DFT results

compound	space group	method	frequency of the lowest Γ-point optical mode (negative values denote imaginary frequencies) [1/cm]
In2AlP2As	P3m1	PBEsol	44.00
AlNO4	P3221	MACE-MPA-0 (machine-learned potential)	82.90